Computed values

We ran DFT-PBE on L12 FeNi3 (remark: doubtful: it includes the strain energy of another functional's geometry) and found that its energy relative to the P2/m structure is -55.61 meV/atom. We ran PET-OMat-S (machine-learned potential) on NiCo3 in Pm-3m and found that its energy relative to the P2/m structure is 8.95 meV/atom. When CsCl-type AlCo is calculated with DFT-r2SCAN (remark: doubtful: it includes the strain energy of another functional's geometry), the energy relative to the P2/m structure is -185.8 meV/atom. We ran PW91 on Fe3Mn in P4/mmm (remark: doubtful: it includes the strain energy of another functional's geometry) and found that its energy relative to the P2/m structure is -9.63 meV/atom.